gaseous GeMe(NH2), name: amido(methyl)germanium / PBE0-D3(BJ)//ωB97X-D3(BJ) (remark: not checked against measurements) / vertical ionization energy 8.45 eV / adiabatic ionization potential 8.05 eV
Ag2BiO3 (Pnna), r2SCAN structure, axes a < b < c / DFT-r2SCAN (remark: its Fermi surface is small, so slight doping could change this greatly) / average Fermi velocity 3.33 ×10⁵ m/s
free-standing (100) slab of tetragonal (P42/nmc) Hf0.5Zr0.5O2 with 8 cation layers, Miller indices referred to a 3.6 × 3.6 × 5.2 Å cell, alternating Hf and Zr planes, 1 H2O adsorbed per 37 Å² cell on each surface / r²SCAN+rVV10 (remark: the same calculation in HSE06 missed its lab check; it may have no barrier to the lower form; sensitive to the arrangement of H; only metastable; the k-mesh can miss a band edge) / ionization energy from the bulk VBM at the surface with the higher vacuum level 7.89 eV / depth of the bulk valence band maximum below the lower of the two surface vacuum levels 6.84 eV
titanium nitride TiN (No. 225), freestanding [100]-oriented nanowire, 0.48 nm in diameter,, wire stoichiometry Ti4N4, 8 atoms in the 1D unit cell / DFT-r2SCAN / g(EF), electronic density of states per atom at the Fermi level 0.392 states/(eV atom)
an isolated pair of neutral B and As atoms, lowest electronic state found, relative to the separate atoms / scalar-relativistic ωB97M-V (remark: not checked against measurements) / interaction energy ΔE_int at 0.1 Å 11471.0 eV / interaction energy ΔE_int at 0.125 Å 7942.8 eV / interaction energy ΔE_int at 0.15 Å 5735.1 eV / interaction energy ΔE_int at 0.2 Å 3258.5 eV / interaction energy ΔE_int at 0.25 Å 2033.6 eV / interaction energy ΔE_int at 0.3 Å 1370.3 eV
an isolated pair of neutral V and Se atoms, lowest electronic state found, relative to the separate atoms / scalar-relativistic r²SCAN (remark: not checked against measurements) / interaction energy ΔE_int at 0.25 Å 8355.6 eV / interaction energy ΔE_int at 0.3 Å 5446.4 eV / interaction energy ΔE_int at 0.35 Å 3764.5 eV / interaction energy ΔE_int at 0.4 Å 2611.5 eV / interaction energy ΔE_int at 0.45 Å 1817.0 eV / interaction energy ΔE_int at 0.5 Å 1301.5 eV
2H-AlN, substitutional arsenic impurity at the nitrogen site, minimum-energy configuration at every charge state / DFT-HSE06 (remark: not checked against measurements) / ΔE_form at ε_vol = -1.5% (hydrostatic), q = +1, EF at VBM 329 meV / ΔE_form at ε_vol = +1.5% (hydrostatic), q = +1, EF at VBM -322 meV / E_form(ε_biax = -2%) − E_form(ε_biax = 0), (001) plane, q = +1, EF = EV 697 meV / E_form(ε_biax = +2%) − E_form(ε_biax = 0), (001) plane, q = +1, EF = EV -645 meV / change in defect formation energy at -1% strain under uniaxial stress along [100] for charge state +1, most favorable orientation, Fermi level at the VBM 115 meV / change in defect formation energy at +1% strain under uniaxial stress along [100] for charge state +1, most favorable orientation, Fermi level at the VBM -117 meV
Sr-doped polar orthorhombic HfO2 (Pca2₁) with Sr on 3.12% of cation sites and charge-compensating vacancies on 1.56% of O sites, ε_biax = +3%, (001) film, one Hf31SrO63 SQS, monodomain, axes: 1 long, 3 along P (P = 0 in fluorite) / DFT-PBEsol (remark: not checked against measurements) / effective thin-film piezoelectric coefficient d33,f (substrate-clamped, along the surface normal) -12.01 pm/V